Compound	System	Functional	Remark	Result
Nb-for-Hf substitution in a monoclinic HfO₂(010) stack with TiN(001) electrodes on both sides and 7.5 extra O per nm²	3.0 Å from the electrode's outer plane at interface 1, at a site bonded to 7 O, 9.4×10¹³ per cm²	HSE	one site in one model; a hybrid's energy for a metal is a doubtful reference; not checked against measurements	formation energy at the electrode's Fermi level (against bcc Nb and hcp Hf) 2.31 eV
Al on Ta's site in a stack of amorphous SiO₂ between TaN(001) electrodes with 4.0 more O per nm²	2.1 Å from the outermost atomic plane of the electrode at interface 1, coordinated by 5 N and 1 O, 8.0×10¹³ cm⁻²	r²SCAN	one site in one model; the defect moves or rebonds away from this site; includes another atom's leaving its site; not checked against measurements	formation energy at the electrode's Fermi level (against fcc Al and bcc Ta) -1.25 eV
Ti on Al's site in a stack of amorphous Al₂O₃ between TiN(001) electrodes with 5.2 more O per nm²	distance to the outermost electrode plane 9.4 Å, interface 1, in am-Al₂O₃, coordination 4 O, sheet density 8.6×10¹³ cm⁻²	HSE	one site in one model; includes a wider rearrangement of the stack; a lone defect's would differ; a hybrid's energy for a metal is a doubtful reference; not checked against measurements	formation energy at the electrode's Fermi level (against hcp Ti and fcc Al) 0.17 eV
Mg_Hf in the Ru(0001)/a-HfO₂/Ru(0001) stack	2.9 Å from the outermost atomic plane of the electrode at interface 1, coordinated by 5 O and 3 Ru, 10.5×10¹³ cm⁻²	GGA-PBEsol	one site in one model; includes a wider rearrangement of the stack; not checked against measurements	ΔHf at the metal electrode's Fermi level, hcp Mg and hcp Hf references 2.11 eV